Task: estimate the DFT-r2SCAN result for half-Heusler PtSbYb.
Answer: ΔHf -1.1 eV per atom

Task: estimate the r2SCAN+U result for trigonal CsFeO8S2 in No. 147.
Answer: ΔHf -1.8 eV per atom

Q: What does r2SCAN+rVV10 give for tetragonal Ba8Bi4H2O in No. 139?
A: The ΔHf is -1.4 eV per atom.

Q: What does DFT-r2SCAN give for tetragonal BaHf2O6Sr in No. 121?
A: The ΔHf is -3.6 eV per atom.

Task: estimate the DFT-r2SCAN result for tetragonal HfO6RuSr2 in No. 87.
Answer: ΔHf -2.8 eV per atom

Task: estimate the r2SCAN+rVV10 result for orthorhombic black phosphorus.
Answer: ΔHf 0.0 eV per atom
Experimentally, P (phase not stated) has a formation enthalpy of -4.2 kcal/mol (relative to solid P4).

Task: estimate the DFT-r2SCAN result for Ca5ZnO6 in C2/m.
Answer: ΔHf -2.9 eV per atom

Task: estimate the DFT-r2SCAN result for LiAlSe2 in Pna21.
Answer: ΔHf -1.3 eV per atom

Q: What does DFT-r2SCAN give for rhombohedral In2MgN2 in No. 166?
A: The ΔHf is -0.3 eV per atom.

Task: estimate the DFT-r2SCAN result for LiNbO3-type zinc metastannate in No. 161.
Answer: ΔHf -1.7 eV per atom

Task: estimate the DFT-r2SCAN result for CaMg2P2 in P-3m1.
Answer: ΔHf -1.1 eV per atom

Task: estimate the r2SCAN+rVV10 result for Rb2CuBr2Cl2 in Cmce.
Answer: ΔHf -1.5 eV per atom

Q: What does DFT-r2SCAN give for YInV2O8 in I-4m2?
A: The ΔHf is -2.7 eV per atom.

Task: estimate the DFT-r2SCAN result for Si7C in P-43m.
Answer: ΔHf 0.2 eV per atom

Q: What does r2SCAN+U give for monoclinic CaF5V in No. 15?
A: The ΔHf is -3.7 eV per atom.

Task: estimate the DFT-r2SCAN result for tetragonal Cu4KS3 in No. 123.
Answer: ΔHf -0.5 eV per atom

Task: estimate the DFT-r2SCAN result for rhombohedral BCl2CsO3Zn2 in No. 155.
Answer: ΔHf -2.0 eV per atom

Task: estimate the r2SCAN+rVV10 result for tetragonal AlInMnSe4 in No. 82.
Answer: ΔHf -0.9 eV per atom

Task: estimate the DFT-r2SCAN result for CeYAsO2 in I4mm.
Answer: ΔHf -3.0 eV per atom

Task: estimate the r2SCAN+rVV10 result for rhombohedral Ba3Se8V2 in No. 166.
Answer: ΔHf -1.5 eV per atom

Task: estimate the DFT-r2SCAN result for cubic GaMn5Se8 in No. 216.
Answer: ΔHf -0.8 eV per atom

Task: estimate the r2SCAN+rVV10 result for orthorhombic InMnScSe3 in No. 63.
Answer: ΔHf -1.2 eV per atom

Task: estimate the DFT-r2SCAN result for tetragonal CCoHo in No. 131.
Answer: ΔHf -0.4 eV per atom

Task: estimate the r2SCAN+rVV10 result for CaI2 in P-3m1.
Answer: ΔHf -1.8 eV per atom
Experimentally, it has a formation enthalpy of -535.9 kJ/mol (298 K).